Calculated properties

Compound	Space group	Case	Method	Remark	Result
Cd4SSe3	Amm2	neutral Cd vacancy (next to 4 Se), 32-atom cell	hybrid DFT (HSE06)	-	total magnetization of the cell 2 μB
MgNbRuAl	F-43m	neutral Ru-on-Al antisite, 32-atom cell	DFT (PBEsol)	doubtful: the moment doesn't fit the electron count, so bands are partly filled on this k-mesh	total magnetization of the cell 4.108 μB; highest spin moment of any atom 1.503 μB